First-principles data

| Compound | Symmetry | Case | Functional | Remark | Result |
|---|---|---|---|---|---|
| reaction Ni(tmeda)Cl2* + Si* → Ni(tmeda)Cl* + SiCl* on Ni/Si-terminated NiSi(010) (axes b < a < c) | - | tmeda: tetramethylethylenediamine | harmonic transition-state theory on RPBE//rev-vdW-DF2 | a lower minimum lies just before the saddle; may include a sideways shift of the top layer, which this method favours; only an estimate, as no saddle converged; further bonds break past the saddle | base-10 logarithm of the per-site forward rate constant in s⁻¹ at 200 °C and unit coverages 11.9; base-10 logarithm of the per-site forward rate constant in s⁻¹ at 300 °C and unit coverages 12.1; base-10 logarithm of the per-site forward rate constant in s⁻¹ at 400 °C and unit coverages 12.2 |
| WSi2 | I4/mmm | interstitial C, another low site, C next to 2 W and 4 Si, 1.61 Å from the nearest ideal W site | r2SCAN | - | minimum C-W distance 1.89 Å; minimum C-Si distance 2.13 Å |